Calculated properties

Within r²SCAN+rVV10, P6₃/mmc InSe(0001)/C2/c SrSiO₃(111̄) is found to have a work of separation of 0.26 J/m², a shortest distance across of 2.23 Å and an interface dipole of 0.27 eV.
In(101) on Sc2O3(110) (bixbyite structure) was studied in r²SCAN+rVV10 (remark: this method failed a lab check: a work of adhesion's change between two substrates), where its work of separation equals 0.80 J/m², its work of adhesion (at most twice the metal's surface energy) equals 0.80 J/m² and its contact angle equals 57 degrees.